DFT (LDA) predicts that rhombohedral ZnSnH6 in No. 148 has a density of states within about 0.2 eV of the Fermi level of 0.129 states/eV per atom.

TM gives Cu4STe3 in P4mm (remark: doubtful: it includes the strain energy of another functional's geometry) an energy of formation of -0.1 eV per atom.

HSE12s gives tetragonal WRu8 in No. 139 a calculated band gap of 0.0 eV.

LAK predicts that orthorhombic PdNi in No. 63 (spins ferromagnetic) has a density of states within about 0.4 eV of the Fermi level of 1.044 states/eV per atom, a spin polarisation near the Fermi level of -74.76 % and a largest spin moment on one atom of 0.939 μB.

DFT-PBEsol predicts that tetragonal Nb2Si3C5 in No. 119 (-3.6% biaxial strain in the (001) plane, other dimensions held) has a density of states within about 0.2 eV of the Fermi level of 0.252 states/eV per atom, an energy relative to the unstrained cell of 48.51 meV/atom and a mean in-plane stress, positive in tension of -19.56 GPa.

DFT (r2SCAN) predicts that rhombohedral NaLaIn2I6 in No. 146 has a volume of 45 Å³ per atom.

hybrid DFT (HSE06) gives rhombohedral In3Al2N5 in No. 166 a calculated smallest direct gap of 2.586 eV. In the lab, Al0.40In0.60N (alloy, P63mc) shows an optical gap of 2.3 eV (film, 298 K, apparent gap, high residual carrier concentration, optical transmittance).

PET-OMAD-S (machine-learned potential) predicts that Ca3Zn3Cd in Imm2 has a volume of 24 Å³ per atom.

MGGAC gives orthorhombic Ag2HgSiS4 in No. 31 an onset of strong absorption (10 per μm) of 2.988 eV, a reflectance at 589 nm of 19.96 %, a refractive index at 589 nm of 2.611, an extinction coefficient at 589 nm of 0.098, a refractive index at 193 nm of 2.321 and an extinction coefficient at 193 nm of 1.447.

hybrid DFT (HSE06) gives orthorhombic Zr2Ru3PdSi2Ge in No. 38 an energy of formation of -0.8 eV per atom.

DFT-PBEsol predicts that rhombohedral Cd4Zn3S6Se in No. 160 has an energy of formation of -0.6 eV per atom.

DFT-PBEsol predicts that Sc2MnAgC in P4/mmm (remark: not the ground state; doubtful; without LO-TO splitting) has a top optical phonon of 759 cm⁻¹.

M06-SX gives triclinic W2MoSe3STe2 in No. 1 (Cm order with 17% unlike pairs) a calculated band gap of 1.6 eV.

DFT (LDA) predicts that AgCu in R-3m (+1.5% uniaxial strain along [0001], other dimensions held) has a density of states within about 0.2 eV of the Fermi level of 0.291 states/eV per atom and a mean Fermi velocity of 12.12 10⁵ m/s.

DFT-PBEsol predicts that orthorhombic Y2Ga4AlBN8 in No. 38 has a calculated smallest direct gap of 1.727 eV.

DFT-PBEsol predicts that tetragonal MnCo4Ni4 in No. 139 has a lowest optical phonon at the zone centre (negative if imaginary) of 174.1 cm⁻¹.